When Ni (Fm-3m) is measured, the saturation moment per atom is 0.6 μB (bulk). r²SCAN gives Ni a net magnetic moment of 0.72 μB/atom.

r²SCAN predicts that Zr6CN5 (space group C2/m) has a formation energy of -1.87 eV/atom.

r²SCAN gives Ga5NP3As (space group R3m) a lattice constant a of 3.769 Å, a lattice constant c of 46.11 Å, a density of 4.658 g/cm³, a mean distance to the nearest neighbour of 2.246 Å and a shortest distance between two atoms of 1.947 Å.

GGA-PBEsol predicts that Ir on the Co site (8-fold site) in Ga3Co4Ge (space group P4/mmm) (sublattice concentration 1/16) has a lattice constant a of 2.857 Å, a lattice constant c of 11.51 Å, a mean distance from the doped site to its 8 nearest neighbours of 2.544 Å and a change in volume per atom of 1.454 %.